Simulation summary

## Rb3HCl2 in P-3m1
r2SCAN+rVV10 results
electron effective mass for density of states calculations: 0.48 m_e
300 K effective density of conduction-band states N_C: 8.4e+18 cm^-3
energy separation to the next conduction band: 1.20 eV
effective mass (holes): 8.4 m_e
m*_DOS,h: 13 m_e
VB effective density of states at 300 K: 1.2e+21 cm^-3

## Ba2Ag2CuMgF14 in C2/c
r²SCAN results
electron effective mass for density of states calculations: 13 m_e
300 K effective density of conduction-band states N_C: 1.2e+21 cm^-3
energy difference from the first conduction band to the next with the same spin: 0.00 eV
m*_DOS,h: 15 m_e
VB effective density of states at 300 K: 1.4e+21 cm^-3
valence-band separation E_v1 − E_v2 within the VBM spin channel: 0.00 eV